DFT results

[r²SCAN] B6LuTa2 (P6/mmm): formation energy per atom = -0.8 eV per atom
[GGA-PBE] FeLa2LiO6 (I4/m): computed minimum direct band gap = 1.06 eV
[an optimally tuned hybrid with spin-orbit coupling] K2O3Po (Cm): computed bandgap energy = 4.8 eV
[a learned potential, on a structure that the potential relaxed and DFT didn't] H10MgO8S (P1): MLIP-relaxed volume (no DFT relaxation) = 8.62 Å³/atom, formation energy from a machine-learning potential on its own relaxed structure without DFT relaxation = -1.380 eV per atom
[r2SCAN+rVV10] CeAcF6 (P21/m): bulk modulus = 79 GPa
[r²SCAN] CuF4Na2 (P2_1/c): formation energy per atom = -2.5 eV per atom
[r2SCAN+rVV10] Na2SnSe3 (P21/c): ρ = 4.07 g/cc, E_hull (compound itself excluded from the hull) = 28 meV per atom, cohesive energy = 3.23 eV per atom; vs experiment: Na2SnSe3 (orthorhombic): density = 3.86 g/cm³ (single crystal, calculated from X-ray cell)
[r²SCAN] Cr3O8Tl (C2/m): ρ = 4.34 g/cc, E_hull (compound itself excluded from the hull) = 12 meV per atom, cohesive energy = 4.80 eV per atom